DFT results

Cu2AsSeS2 (Cmc21) was studied in DFT (r2SCAN), where its occupied Se 4p band center relative to the Fermi level equals -3.09 eV, its number of 3p electrons per sulfur atom in filled states equals 4.7 and its occupied S 3p band center relative to the Fermi level equals -4.05 eV.

La4AsTe2Se (P2/m) was studied in r²SCAN+rVV10, where its occupied As 4p band center relative to the Fermi level equals -2.78 eV, its number of 5s electrons per tellurium atom in filled states equals 1.6, its occupied Te 5s band center relative to the Fermi level equals -12.04 eV, its number of 5p electrons per tellurium atom in filled states equals 4.4, its occupied Te 5p band center relative to the Fermi level equals -3.74 eV and its number of 4p electrons per selenium atom in filled states equals 4.4.

Within DFT (r2SCAN), FeMnPaP2 (I-4m2) is found to have an occupied Fe 3d band center relative to the Fermi level of -2.23 eV, a number of 3p electrons per phosphorus atom in filled states of 3.4 and an occupied P 3p band center relative to the Fermi level of -5.17 eV.

Within DFT (r2SCAN), Tc2LaC2 (Fddd) is found to have an occupied C 2p band center relative to the Fermi level of -4.32 eV.

Within r²SCAN+rVV10, V3InSb5 (P6/mmm) is found to have an occupied Sb 5s band center relative to the Fermi level of -9.52 eV, a number of 5p electrons per antimony atom in filled states of 3.4 and an occupied Sb 5p band center relative to the Fermi level of -3.29 eV.

Within DFT (r2SCAN), In4AsS3 (I4/mmm) is found to have an occupied As 4p band center relative to the Fermi level of -3.52 eV, a number of 3p electrons per sulfur atom in filled states of 4.6 and an occupied S 3p band center relative to the Fermi level of -4.19 eV.

Ba2GeTeSe5 (Cmc21) was studied in r²SCAN+rVV10, where its occupied Te 5s band center relative to the Fermi level equals -11.75 eV, its number of 5p electrons per tellurium atom in filled states equals 3.5, its number of 4p electrons per selenium atom in filled states equals 4.8 and its occupied Se 4p band center relative to the Fermi level equals -2.67 eV.

Au2AcRbSb2 (P-3m1) was studied in r²SCAN+rVV10, where its occupied Au 5d band center relative to the Fermi level equals -4.96 eV, its number of 5s electrons per antimony atom in filled states equals 1.6, its occupied Sb 5s band center relative to the Fermi level equals -9.56 eV, its number of 5p electrons per antimony atom in filled states equals 3.9 and its occupied Sb 5p band center relative to the Fermi level equals -2.73 eV.

PaCu3Rb2Cl12 (C2/m) was studied in r²SCAN+U+rVV10, where its occupied Pa 5f band center relative to the Fermi level equals -3.65 eV, its number of 3p electrons per chlorine atom in filled states equals 5.4 and its occupied Cl 3p band center relative to the Fermi level equals -3.63 eV.

In2Sr2BaSb4 (C2/m) was studied in r²SCAN+rVV10, where its occupied Sb 5s band center relative to the Fermi level equals -9.13 eV, its number of 5p electrons per antimony atom in filled states equals 4.2 and its occupied Sb 5p band center relative to the Fermi level equals -2.33 eV.

GaNi2Se3 (Cc) was studied in DFT (r2SCAN), where its occupied Se 4p band center relative to the Fermi level equals -4.12 eV.

Within DFT (r2SCAN), Ni12Eu2P7 (P-6) is found to have an occupied P 3p band center relative to the Fermi level of -5.17 eV.